First-principles data

| compound | symmetry | functional | remark | mixing energy relative to PdSnSe3 and PdSnS3 in the C2/m structure [meV atom⁻¹] |
|---|---|---|---|---|
| Pd2Sn2Se5S | Cm | hybrid DFT (HSE06) | doubtful: it includes the strain energy of another functional's geometry | -4.318 |